First-principles data

With r²SCAN-D4//ωB97X-D3(BJ), we obtain for gaseous GaMe2(NH2) (name: amidodimethylgallium) (remark: not checked against measurements; the ion is at best metastable) an adiabatic EA of -0.18 eV and a vertical detachment energy (VDE) of the anion of 0.49 eV.

Calculations on gaseous SiClBr3 (name: tribromochlorosilane) with r²SCAN-D4//ωB97X-D3(BJ) (remark: not checked against measurements) yield an adiabatic EA of 1.31 eV and a vertical detachment energy (VDE) of the anion of 2.92 eV.